First-principles data

Compound, Symmetry, experiment, Theory, Calculated smallest direct gap [eV]
wurtzite ZnO, P63mc, band gap = 3.2 eV (bulk), GW (G₀W₀@PBE), 1.855
zincblende cadmium telluride, F-43m, band gap = 1.5 eV (bulk), HSE03, 1.280